| formula | symmetry | case | theory | remark | result |
|---|---|---|---|---|---|
| O vacancy with 2 added H atoms near the amorphous HfO2/amorphous InGaZn4O7 interface | - | 0.6 Å into the amorphous InGaZn4O7 from interface 1 | HSE06 hybrid DFT | one site in one model | total spin magnetisation in charge state 0 0.00 μB |
| (111)-oriented Rh2Si surface | Pnma | outer planes as cut: Rh/Si/Si/Rh at depths of 0.0/0.6/0.8/0.9 Å, axes: 5.5 × 3.9 × 7.4 Å | optB88-vdW//rev-vdW-DF2 | not checked against measurements | surface formation energy (at mid-range chemical potentials) 2.04 J/m^2 |
| clean Mo(110) surface | - | surface Mo atom (bonded to 10 Mo, and to 3 C of the adsorbate; 0.1 Å above the adsorbate-free surface's top heavy atom) beside reacted thiophene (rearranged), coverage 0.89 per nm² | RPBE ΔSCF on r²SCAN+rVV10 geometries | its lab check passed, but had no case like this; other products may be lower | Mo 3d5/2 BE (vs. E_F, one-point calibration to experiment) 227.78 eV; Mo 3d5/2 binding energy shift relative to the substrate peak -0.12 eV |
| freestanding (110)-oriented tetragonal HfO2 (P42/nmc) thin film with a thickness of 4 cation layers | - | indexed on a 3.6 × 3.6 × 5.2 Å cell, with 2 H2O taken up on each face per 26 Å² cell | r²SCAN+rVV10 | not checked against measurements | mean nearest-neighbor cation–anion distance in cation layer 1 from the surface (two-face average) 2.182 Å; mean nearest-neighbor cation–anion distance in cation layer 2 from the surface (two-face average) 2.126 Å |
| amorphous Si3N4 surface with 4.3 NH2 nm⁻² and 4.3 NH nm⁻² | - | reaction RuO4 → RuO4* (in which the surface's Si-N bond parts) at a full inhibitor layer of butanoic acid (bound by nPrCOOH + NH2* → C4H7O2* + NH3; 4.3 per nm²), 1.16 nm² cell, gas at 10 Pa | transition-state theory on r²SCAN+rVV10 | not checked against measurements; from a constrained structure, not a true saddle; its edge-sharing tetrahedra may be unusually reactive; its electronic state is in doubt; one patch of a glass that a learned potential made; the final products' energy is unknown; the slab has a lower form; with estimated vibrations | log10 of the site-normalized net reaction rate in s⁻¹ at 150 °C, with competing channels neglected -55.0; log10 of the site-normalized net reaction rate in s⁻¹ at 250 °C, with competing channels neglected -44.3; log10 of the site-normalized net reaction rate in s⁻¹ at 350 °C, with competing channels neglected -37.0 |
| the aqueous cleavage of the Si-Ge bond of SiH2(GeH3)-GeH3 (a cluster model of SiGe) by HCl | - | 3 further explicit waters, etchant at 1 mol/L, its parts already together, direct path with no adduct | ωB97M-V/SMD//B3LYP-D4 | this method missed its lab check; in ωB97M-V/SMD it lies below a neighboring minimum, so is no barrier from that side | TS2 free energy referenced to the free reactants (H-transfer step, T = 25 °C) 105.7 kJ/mol |
| reaction Ir(Me-amd)(CO)2* → Ir(CH3NC(CH3)NCH2)(CO)2* + H* on Ir(111) | - | Me-amd: N,N'-dimethylacetamidinate | harmonic transition-state theory on rev-vdW-DF2 | this method missed its lab check on barriers; the barrier may be too low, as DFT didn't follow the whole path | log10(k_1/s⁻¹), forward step, T = 200 °C 6.1; log10(k_1/s⁻¹), forward step, T = 300 °C 6.7; log10(k_1/s⁻¹), forward step, T = 400 °C 7.1; common logarithm of the rate constant of the back reaction in s⁻¹ per site, at 300 °C and unit coverages 4.9; log10 of the reaction probability per gas-surface collision at 300 °C 0.0 |
| HfZrO4 | Pc | Si on Hf's site next to interstitial H, polar orthorhombic phase, Hf and Zr in alternate (001) planes, charge -1, C1 symmetry, atom: the defect's H, with 1 Si as neighbours | r2SCAN meta-GGA | - | Einstein frequency along the stiffest axis (all other atoms fixed) 2682 1/cm; Einstein wavenumber along the intermediate principal axis (all other atoms fixed) 937 1/cm; lowest principal Einstein frequency of the atom with the rest of the lattice held fixed 890 1/cm |
| gallium nitride (GaN) | - | Sb_N defect, net spin 1 μB at charge +1 and 0 μB at charge 0 | r2SCAN meta-GGA | such energies were too low in their lab check | vertical emission energy for recombination of a conduction band electron with the defect in charge state +1 1.36 eV; vertical photoionization energy for electron emission from charge state 0 2.20 eV; vertical transition energy for radiative hole capture, initial charge state 0 0.16 eV; optical ionization energy (vertical) for hole detrapping from charge +1 1.00 eV |
| CuAu-ordered AlGaAs2 | P-4m2 | H_i defect, an ordered alloy | r²SCAN with HSE06 band edges | a lower state may be missing | highest stable defect charge state 1 e; lowest charge state that is stable -1 e |
| germanium (Ge) | - | Pd_Ge defect, with the pure elements as reservoirs | rev-vdW-DF2 with HSE06 band edges | an unsure finite-size correction; not checked against measurements | formation energy with the Fermi level at midgap 0.54 eV; favoured charge state with the Fermi energy at the middle of the band gap 0.00 e |
| zinc-blende InP | F-43m | Ti on In's site, with the pure elements as reservoirs | HSE06 hybrid DFT | a hybrid suits this metal reservoir poorly; not checked against measurements | formation energy with the Fermi level at midgap -0.39 eV; favoured charge state with the Fermi energy at the middle of the band gap 0.00 e; defect formation energy ΔH_D,q (q = +1, E_F = E_V) -0.96 eV; defect formation energy ΔH_D,q (q = 0, E_F = E_V) -0.39 eV |
| initially clean Al(110) after adsorption of 1.1 O atoms per nm² | - | reaction O(g) → O(surface), 0.90 nm² cell | r²SCAN+rVV10 | this method missed its lab check | mean ΔE_rxn from zero up to this coverage -7.09 eV |
| low-density amorphous InGaZnO4 (4.75 g/cm³) | - | In atom (bonded to 5 O; 3.33 Å from the defect) at interstitial H (charge -1; as a hydroxyl; nearest metals Ga at 2.5 Å, Zn at 2.5 Å, Ga at 2.9 Å, Zn at 2.9 Å and Zn at 3.2 Å) | r2SCAN meta-GGA | such values missed their lab check, which had only other elements; a learned potential made the glass; metals trap two of the electrons, and in HSE06 such forms are almost never as stable as charge +1; includes a lasting rearrangement of the glass | ¹¹⁵In quadrupolar coupling constant C_Q 366 MHz; asymmetry parameter η of the electric field gradient tensor 0.30 |
| gas-phase reaction HfCp2Cl2 → HfCp2Cl + Cl | - | - | ωB97M-V//PBE0-D3(BJ) | not checked against measurements | ΔH_298K of reaction 452.6 kJ/mol |
| reaction TiF4* + SiH3* → TiF3* + SiH3F* on Si-terminated C49-TiSi2(021) (axes a < c < b) | - | - | harmonic transition-state theory on optB88-vdW//rev-vdW-DF2 | the same calculation in rev-vdW-DF2 missed its lab check on barriers; only an estimate, as no saddle converged; further bonds break past the saddle | log10 of the forward rate constant in site⁻¹ s⁻¹ at 200 °C and unit coverages 5.5; log10 of the forward rate constant in site⁻¹ s⁻¹ at 300 °C and unit coverages 6.5; log10 of the forward rate constant in site⁻¹ s⁻¹ at 400 °C and unit coverages 7.2 |